| formula | symmetry | functional | formation energy [eV atom⁻¹] |
|---|---|---|---|
| A-site-ordered perovskite CaCu3Mn4O12 | - | r²SCAN | -1.81 |
| Sr3Nb4O12 | Im-3, #204 | r²SCAN+rVV10 | -3.18 |
| MnFeAs | P-62m, #189 | r²SCAN | -0.21 |
| orthorhombic BaCu2Se2 | - | r²SCAN+rVV10 | -1.06 |
| Ti5TaB3 | C2/m, #12 | r²SCAN | -0.30 |
| zirconium monoboride (ZrB) | R-3m, #166 | r²SCAN | -0.76 |
| Mn2Sn | C2/m, #12 | r²SCAN | 0.01 |
| In10Sn2O19 | Cmc21, #36 | HSE06 | -1.50 |
| Ca7NiSc16Se32 | C2/m, #12 | HSEsol | -1.97 |
| ScNiBN | P4/nmm, #129 | r²SCAN | -1.22 |
| CuNiS2 | Cmc21 | r²SCAN+rVV10 | -0.37 |
| Mg16PS15 | Fmm2, #42 | r²SCANh | -1.56 |
| Fr3As2Cl9 | Pnma, #62 | r²SCAN+rVV10 | -1.57 |
| aluminum orthotantalate (AlTaO4) | Pbcn, #60 | r²SCAN+rVV10 | -3.26 |
| ScAuAl | P-62c, #190 | r²SCAN+rVV10 | -0.82 |
| ordered Hf0.125Zr0.875 | Immm, #71 | r²SCAN | 0.03 |